solid C8H24N4O4Si (SMILES CN(C)O[Si](ON(C)C)(ON(C)C)ON(C)C), crystalline molecular solid, P21/c symmetry, primitive-cell Z = 4 | PBE0-D4//rev-vdW-DF2 (remark: the same calculation in rev-vdW-DF2 missed its lab check on differences between like compounds) | sublimation energy excluding zero-point and thermal contributions: 92.1 kJ mol⁻¹ | estimated sublimation enthalpy ΔH_sub at 298 K (static ΔE_sub − 2RT): 87.1 kJ mol⁻¹ | change in D4 dispersion energy on sublimation (static, gas minus crystal): 98.1 kJ mol⁻¹
Ge1 Si3 (space group P-4m2), Ga_Ge defect, ordered alloy, at the chemical-potential limit that minimizes the defect formation energy, μ_Ga = 0 eV and μ_Ge = 0 eV referenced to the elements | r²SCAN with HSE06 band edges + a hydrogenic model with r²SCAN's band mass (remark: not checked against measurements) | formation energy (charge 0, Fermi level at VBM): 0.87 eV
He–Ga pair (neutral atoms, isolated), lowest state found, classical two-body scattering using the repulsive portion of V(R), COM collision energy | scalar-relativistic r²SCAN (remark: not checked against measurements) | momentum-transport cross section for collisions at 100 eV: 1.30 Å² | momentum-transport cross section for collisions at 300 eV: 0.609 Å² | momentum-transport cross section for collisions at 1000 eV: 0.234 Å² | momentum-transport cross section for collisions at 3000 eV: 0.0851 Å²
amorphous carbon-doped silicon oxide (SiCOH) with a methyl/Si molar ratio of unity (represented by Si22C22O33H66), one N2 molecule, at the top of the barrier in one periodic cell's bottleneck, closest contact 2.46 Å between N of the gas and H of the glass, opening centred 1.55 Å from the nearest atom of the undisturbed structure | r²SCAN+rVV10 (remark: the glass is a bond-switching model; what the saddle joins is unconfirmed; the top is approximate, as no saddle converged) | net AIM charge on the molecule: -0.02 e | separation of the bonded atoms in the molecule: 1.112 angstrom | greatest distance moved by any atom of the glass: 1.40 angstrom | E_strain (glass): 0.29 eV
the gas-phase dissociation Mo(PhEt)(CO)3 → Mo(PhEt)(CO)2 + CO, PhEt: ethylbenzene | r²SCAN-D4//ωB97X-D3(BJ) (remark: not checked against measurements) | bond dissociation energy (BDE) at 0 K: 2.49 eV
In3 Te4 (space group R-3m), at the r2SCAN equilibrium geometry | PBEsol + Boltzmann transport with a constant mean free path (remark: not checked against measurements; without dispersion, so weakly bound layers or chains may lie too far apart) | transverse orbital magnetoresistance Δρ/ρ at Bλ = 100 T nm (averaged over three axes): 0.86 % | transverse orbital magnetoresistance Δρ/ρ at Bλ = 1000 T nm (averaged over three axes): 53 % | orbital Δρ/ρ (B ∥ I, three-axis average, Bℓ = 100 T nm): 0.15 % | orbital Δρ/ρ (B ∥ I, three-axis average, Bℓ = 1000 T nm): 5.7 %
α-quartz SiO2 (space group P3221), Hf on Si's site | r²SCAN with HSE06 band edges (remark: spin-orbit coupling matters here, and is left out; less sure for a partly filled d or f shell; the carriers may be the host's own; the host's gap may be too narrow) | trap level E_t − E_v (0/2−): 7.15 eV | trap depth E_c − E_t (0/2−): 0.64 eV
Cu (copper) (space group Fm-3m), (210) surface plane, surface relaxed with 1×1 periodicity, 16.0 Å slab terminated at a 0.80 Å interplanar gap, Cu lying 2.27 Å inward of the highest surface atom | r²SCAN | vertical shift from the bulk lattice site (positive towards the vacuum): -0.01 angstrom | in-plane shift Δr_∥ from the bulk lattice site: 0.02 angstrom | net Bader charge: 0.02 e | closest Cu–Cu separation: 2.409 angstrom